Calculated properties

r²SCAN run on YRhGa5 in P4/mmm finished: bulk modulus B = 96 GPa
r²SCAN run on La2(SO4)3 in C2/c finished: bulk modulus B = 54 GPa
r²SCAN run on TiNbGa2 in P4/mmm, tetragonal finished: bulk modulus B = 144 GPa
r²SCAN run on PrRhC2 in Amm2, orthorhombic finished: bulk modulus B = 151 GPa
r2SCAN+U run on Bi2MnF12 in P1, triclinic finished: bulk modulus B = 30 GPa
r²SCAN run on LaYPt2Si2 in P-3m1, trigonal finished: bulk modulus B = 117 GPa
r²SCAN run on InGa2AlO6 in C2/c, monoclinic finished: bulk modulus B = 182 GPa
r2SCAN+rVV10 run on C8H12ClN3O in P-1, triclinic finished: bulk modulus B = 17 GPa
r2SCAN+rVV10 run on ZnBeTe2 in I-42d finished: bulk modulus B = 56 GPa
r²SCAN run on ZrNb2Ga4 in I4/mmm finished: bulk modulus B = 144 GPa
r²SCAN run on LaMg5Ge2 in Immm finished: bulk modulus B = 54 GPa
r²SCAN run on KSc2F7 in Cmmm, orthorhombic finished: bulk modulus B = 82 GPa